Calculated properties

DFT (r2SCAN) predicts that Al2GePd5 [#55] has a permittivity at 633 nm (ε1) of -3.8 and a permittivity at 633 nm (ε2) of 15.
DFT (r2SCAN) gives GaPtSc2 [#11] a permittivity at 633 nm (ε1) of -4.4 and a permittivity at 633 nm (ε2) of 18.
DFT (r2SCAN) predicts that As3HfY2 [#139] has a permittivity at 633 nm (ε1) of 7.4 and a permittivity at 633 nm (ε2) of 8.1.
r2SCAN+rVV10 predicts that Y3SnTe2 [Immm] has a permittivity at 633 nm (ε1) of 7.1 and a permittivity at 633 nm (ε2) of 11.